First-principles data

Q: What does r2SCAN give for As substituting for Si at the Σ5 (310)[001] symmetric tilt grain boundary in diamond-cubic Si (substituting on the most compressed Si site, charge 0, one solute atom per 0.94 nm²) (remark: not checked against measurements; a carrier is delocalized, so it depends on the cell's size)?
A: The segregation energy ΔE_seg from a bulk Si substitutional site (negative if bound) is -0.08 eV.